Computed values

[r²SCAN] diamond-cubic Ge in Fd-3m, B on Ge's site next to interstitial H, at the measured lattice, charge 0, C3v symmetry, local vibrational mode: the 2nd highest of 4, 2-fold degenerate: isotope shift of the harmonic wavenumber (D in place of the defect's H) = -5.7 cm-1, harmonic H/D wavenumber ratio (D in place of the defect's H) = 1.010, isotope shift of the harmonic wavenumber (¹⁰B in place of ¹¹B at the defect's B) = 24.5 cm-1
[scalar-relativistic LDA] free pair of neutral sodium and phosphorus atoms, lowest electronic state found, relative to the separate atoms (remark: not checked against measurements): interaction energy (0.1 Å apart) = 12182.4 eV, interaction energy (0.125 Å apart) = 8550.2 eV, interaction energy (0.15 Å apart) = 6308.8 eV, interaction energy (0.2 Å apart) = 3730.2 eV, interaction energy (0.25 Å apart) = 2349.3 eV, interaction energy (0.3 Å apart) = 1557.2 eV
[r2SCAN on r2SCAN+rVV10 geometries] CH3-terminated amorphous SiO2 (4.1 Si-CH3 nm⁻²), Ga atom (in C2H6Ga; bonded to 2 C, and to O of the surface) of reacted GaMe3 (split into C2H6Ga (on O) and CH3 (on Si)), coverage 0.69 per nm² (remark: one small patch, and a learned potential made the glass; other products may be lower): Bader charge of Ga (ground state) = 1.42 e, Bader charge of Ga (with the core hole, counting its charge) = 1.72 e, adsorbate's gain of Bader electrons with the core hole (which overstates the charge transfer) = 0.23
[harmonic transition-state theory on optB88-vdW//rev-vdW-DF2] Ta(NH)F5* → Ta(NH)F4* + F* on the N-terminated ε-TaN(10-11) surface (remark: the same calculation in rev-vdW-DF2 missed its lab check on barriers; the barrier may be far too high, as the path may not begin at the reactant's lowest pose): log10 of the forward rate constant in s⁻¹ (200 °C) = 7.4, log10 of the forward rate constant in s⁻¹ (300 °C) = 8.3, log10 of the forward rate constant in s⁻¹ (400 °C) = 9.0, log10 of the backward rate constant in s⁻¹ (300 °C, per site at unit coverages) = -2.8
[PBEsol on HSE06 geometries] tetragonal SrTiO3, Al_Ti, charge 0, spin 1/2, about C1 symmetry, nucleus: O with 1 Al at 1.90 Å, 1 Ti at 1.96 Å and 4 Sr at 2.75 to 2.78 Å, 2.61 Å from the atom with the most spin (remark: this charge is never the stable one; some of the distortion may be the host's own; the sign means little, as η is near 1): quadrupole coupling eQVzz/h of ¹⁷O = 1.84 MHz
[ωB97M-V//ωB97X-D3(BJ)] gas-phase EI fragmentation pathway Co(CO)2(NO)(N2) + e⁻ → [Co(CO)2(NO)]⁺ + N2 + 2e⁻ (remark: not checked against measurements; spin-contaminated): thermochemical threshold energy at 0 K = 7.72 eV
[HSE06 on r2SCAN geometries] non-crystalline In–Ga–Zn oxide with [In]:[Ga]:[Zn] = 3:1:1, O atom (bonded to 3 In and 1 Zn; 3.60 Å from the defect) at interstitial H (charge +1; as a hydroxyl; nearest metals In at 2.6 Å, In at 2.7 Å, Zn at 2.9 Å, In at 2.9 Å and In at 3.1 Å) (remark: such values missed their lab check; a learned potential made the glass; the sign means little, as η is near 1): quadrupole coupling C_Q of ¹⁷O = -1.05 MHz
[detailed balance with unit sticking on rev-vdW-DF2] CH3C(CH3)O adsorbed on Cu(111) (remark: this method missed its lab check on binding energies): log10 of the desorption rate constant in s⁻¹ (200 °C) = 12.1, log10 of the desorption rate constant in s⁻¹ (300 °C) = 12.8, log10 of the desorption rate constant in s⁻¹ (400 °C) = 13.2
[r2SCAN+rVV10] Cd-doped wurtzite ZnO with Cd on 25% of cation sites, stress-free, one quasi-random Zn36Cd12O48 cell: density = 6.113 g/cm³, effective polar phonon frequency (perpendicular to c) = 387 cm-1, effective polar phonon frequency (along c) = 359 cm-1
[rev-vdW-DF2] CH3CH(CH2)CH3 on Al-terminated Al3Ta(110) (remark: this method missed its lab check): formation energy (against CH4(g) and H2(g)) = 2.07 eV
[TASK on r2SCAN geometries] SnO2 (tetragonal, P42/mnm) with 3.12% Hf occupancy of the Sn site (8.6×10²⁰ cm⁻³), periodic array of neutral dopants, at the undoped r2SCAN lattice, no spin-orbit coupling (remark: not checked against measurements): band velocity relative to the undoped band's (corrected for the array's band folding, conduction band, at the level that one electron per dopant would reach) = 0.98, spectral weight kept by the unfolded band (conduction band, at the level that one electron per dopant would reach) = 97 %, share of the band on Hf (conduction band, at the level that one electron per dopant would reach) = 0.4 %, share of the band on the replaced atom before doping (conduction band, at the level that one electron per dopant would reach) = 1.7 %
[r2SCAN+rVV10] acetylacetone (enol) adsorbed on bare C54-TiSi2(001), coverage 0.64 per nm², intact (remark: not checked against measurements; the thin slab distorts; the surface is metastable, as it has a lower form): adsorption energy (negative if bound) = -2.44 eV
[RPBE//rev-vdW-DF2] the reaction cyclo[C(CCH2)CCHCHCH]* → cyclo[C(C)CCHCHCH]* + CH2* on Ni/Si-terminated NiSi(111) (remark: the barrier may be too low, as DFT didn't follow the whole path): activation barrier from the adsorbed reactant = 1.25 eV
[rev-vdW-DF2] C2H4* -> CH2CH* + H* on γ-TiAl(110) with Al termination (remark: this method missed its lab check): activation barrier from the adsorbed reactant = 0.33 eV, energy of the transition state relative to the gas-phase reactant = 0.03 eV
[PBEsol on r2SCAN+rVV10 geometries] Pca2_1 ZrO2 (111) slab in vacuum (5 cation layers), polar axis c, 1×2 cell, with 1 × (OH⁻ added on the positive face and H⁺ added on the negative face) per 92 Å² cell (remark: not checked against measurements): energy of the crystal that it was cut from relative to the bulk monoclinic (P21/c) phase = 52.3 meV per cation
[ωB97M-V/SMD//B3LYP-D4 with no outer waters] aqueous [HfCl3(H2O)5]⁺, dodecahedral, singlet: HOMO energy = -10.254 eV, LUMO energy (may be a diffuse state) = 0.370 eV, continuum solvation energy = -389.1 kJ/mol, dipole moment (about the center of mass) = 13.54 D